ordered Cs₀.₅Rb₁.₅S (P4̄m2) by DFT-PBEsol => C13 10.44 GPa, C33 30.12 GPa, C44 5.84 GPa, isotropic Poisson ratio (VRH) 0.313, longitudinal wave speed c_L in a polycrystal 2.883 km s⁻¹, isotropic aggregate V_S 1.504 km s⁻¹
GaAlAsSb (Pmm2), at a pressure of 3 GPa by DFT-PBEsol => min. optical phonon freq. at Γ (imag. as negative) 55.51 1/cm, directionally averaged lattice thermal conductivity κ_L at 300 K 26.70 W m⁻¹ K⁻¹, Tr(κ_L)/3 at 300 K with zero isotopic mass variance 27.12 W m⁻¹ K⁻¹
zinc blende magnesium selenide, +3% (110) biaxial strain, out-of-plane dimension fixed by DD-r²SCANH => calculated smallest valence-to-conduction band gap at the same k-point 4.066 eV [experiment: unstrained MgSe (zincblende, F-43m): band gap 4.0 eV]
AsN₂F₅ (Immm) by DFT (LDA) (remark: doubtful: it includes the strain energy of another functional's geometry) => ΔE_f -1.63 eV/atom
BaMg₄Ge₂Si (P4/mmm) by PET-MAD-S 1.6 (machine-learned potential) => Hill shear modulus 40.32 GPa, modulus of elasticity (Hill average) 95.64 GPa, C11 107.1 GPa, C12 21.12 GPa, C13 27.14 GPa, C33 92.32 GPa
K₂PBr₅ (I4mm) by DFT-r2SCAN => theoretical density 3.126 g/cc, average nearest-neighbor distance 2.740 Å, a-axis lattice constant 7.730 Å, unit-cell edge length c 9.045 Å, average Br-site bond length (first coordination sphere) 2.520 Å
terbium thallium selenide TbTlSe₂ (R3̄m) by DFT-r2SCAN => magnetic moment per atom 1.50 μB/atom
scandium aluminum indium oxide Sc₂AlInO₆ (P2₁/c) by DFT-PBEsol (remark: doubtful: the cell and its end members may not have kept one structure) => E_mix (ref. ScAlO₃ and ScInO₃, both Pnma) 19.71 meV/atom
AsNO (Cc) by DFT-HSE06 => volume per atom 15.2 Å³/atom
Ga₆N₅As (P31m) by GFN1-xTB (tight binding) => Hill shear modulus 46.24 GPa, modulus of elasticity (Hill average) 117.3 GPa, C11 153.3 GPa, C12 55.71 GPa, C13 43.55 GPa, C33 168.9 GPa
TiSi2C3 (P63mc) by DFT-r2SCAN => harmonic mean of the directional hole effective masses 0.703 mₑ
PdAg2 (P-3m1) by DFT-HSE06 => ΔE_f -0.08 eV/atom